gas-phase reaction [InCl3]2 → 2 InCl3; a collision-limit estimate on CCSD(T)//PBE0-D3(BJ) (remark: not checked against measurements); log10 of the upper-bound first-order rate constant (s⁻¹) in the high-pressure limit at 200 °C 4.5; log10 of the upper-bound first-order rate constant (s⁻¹) in the high-pressure limit at 300 °C 7.0; log10 of the upper-bound first-order rate constant (s⁻¹) in the high-pressure limit at 400 °C 8.7
the gas-phase reaction Te(NMe2)2 → Te(NMe2) + NMe2; a collision-limit estimate on ωB97M-V//PBE0-D3(BJ) (remark: not checked against measurements); log10 of the upper-bound first-order rate constant (s⁻¹) in the high-pressure limit at 200 °C 1.0; log10 of the upper-bound first-order rate constant (s⁻¹) in the high-pressure limit at 300 °C 4.3; log10 of the upper-bound first-order rate constant (s⁻¹) in the high-pressure limit at 400 °C 6.5
gas-phase reaction [Mg(OEt)2]2 → 2 Mg(OEt)2; a collision-limit estimate on PBE0-D3(BJ) (remark: not checked against measurements); log10 of the upper-bound first-order rate constant (s⁻¹) in the high-pressure limit at 200 °C -11.7; log10 of the upper-bound first-order rate constant (s⁻¹) in the high-pressure limit at 300 °C -6.2; log10 of the upper-bound first-order rate constant (s⁻¹) in the high-pressure limit at 400 °C -2.3
gas-phase reaction BH3 → BH2 + H; a collision-limit estimate on ωB97M-V//PBE0-D3(BJ) (remark: not checked against measurements); log10 of the upper-bound first-order rate constant (s⁻¹) in the high-pressure limit at 200 °C -32.1; log10 of the upper-bound first-order rate constant (s⁻¹) in the high-pressure limit at 300 °C -23.5; log10 of the upper-bound first-order rate constant (s⁻¹) in the high-pressure limit at 400 °C -17.5
gas-phase reaction Zr(iPr)4 → Zr(iPr)3 + iPr; a collision-limit estimate on CCSD(T)//PBE0-D3(BJ) (remark: not checked against measurements); log10 of the upper-bound first-order rate constant (s⁻¹) in the high-pressure limit at 200 °C -11.1; log10 of the upper-bound first-order rate constant (s⁻¹) in the high-pressure limit at 300 °C -5.8; log10 of the upper-bound first-order rate constant (s⁻¹) in the high-pressure limit at 400 °C -2.0
gas-phase reaction ZrMe3 → ZrMe2 + Me; a collision-limit estimate on r2SCAN-D4//PBE0-D3(BJ) (remark: not checked against measurements; a ground state's spin is unsure); log10 of the upper-bound first-order rate constant (s⁻¹) in the high-pressure limit at 200 °C -15.8; log10 of the upper-bound first-order rate constant (s⁻¹) in the high-pressure limit at 300 °C -10.1; log10 of the upper-bound first-order rate constant (s⁻¹) in the high-pressure limit at 400 °C -6.1
the gas-phase reaction LaCp3(py) → LaCp3 + pyridine, py: pyridine; a collision-limit estimate on r2SCAN-D4//PBE0-D3(BJ) (remark: not checked against measurements); log10 of the upper-bound first-order rate constant (s⁻¹) in the high-pressure limit at 200 °C 9.7; log10 of the upper-bound first-order rate constant (s⁻¹) in the high-pressure limit at 300 °C 11.2; log10 of the upper-bound first-order rate constant (s⁻¹) in the high-pressure limit at 400 °C 12.3
gas-phase reaction WCl(NMe2)5 → W(NMe2)5 + Cl; a collision-limit estimate on r2SCAN-D4//PBE0-D3(BJ) (remark: not checked against measurements; the functionals disagree widely); log10 of the upper-bound first-order rate constant (s⁻¹) in the high-pressure limit at 200 °C -24.4; log10 of the upper-bound first-order rate constant (s⁻¹) in the high-pressure limit at 300 °C -17.2; log10 of the upper-bound first-order rate constant (s⁻¹) in the high-pressure limit at 400 °C -12.1
gas-phase reaction Hf(CF3)Cl3 → HfCl3 + CF3; a collision-limit estimate on ωB97M-V//PBE0-D3(BJ) (remark: not checked against measurements); log10 of the upper-bound first-order rate constant (s⁻¹) in the high-pressure limit at 200 °C -14.7; log10 of the upper-bound first-order rate constant (s⁻¹) in the high-pressure limit at 300 °C -8.8; log10 of the upper-bound first-order rate constant (s⁻¹) in the high-pressure limit at 400 °C -4.7
the gas-phase reaction ScCl3(py) → ScCl3 + pyridine, py: pyridine; a collision-limit estimate on ωB97M-V//PBE0-D3(BJ) (remark: not checked against measurements); log10 of the upper-bound first-order rate constant (s⁻¹) in the high-pressure limit at 200 °C -1.0; log10 of the upper-bound first-order rate constant (s⁻¹) in the high-pressure limit at 300 °C 2.2; log10 of the upper-bound first-order rate constant (s⁻¹) in the high-pressure limit at 400 °C 4.5
the gas-phase reaction BH2(OtBu) → BH(OtBu) + H; a collision-limit estimate on ωB97M(2)//PBE0-D3(BJ) (remark: not checked against measurements); log10 of the upper-bound first-order rate constant (s⁻¹) in the high-pressure limit at 200 °C -30.8; log10 of the upper-bound first-order rate constant (s⁻¹) in the high-pressure limit at 300 °C -22.5; log10 of the upper-bound first-order rate constant (s⁻¹) in the high-pressure limit at 400 °C -16.6
gas-phase reaction GeH3(NMe2) → GeH2(NMe2) + H; a collision-limit estimate on PBE0-D3(BJ) (remark: not checked against measurements); log10 of the upper-bound first-order rate constant (s⁻¹) in the high-pressure limit at 200 °C -18.1; log10 of the upper-bound first-order rate constant (s⁻¹) in the high-pressure limit at 300 °C -12.0; log10 of the upper-bound first-order rate constant (s⁻¹) in the high-pressure limit at 400 °C -7.7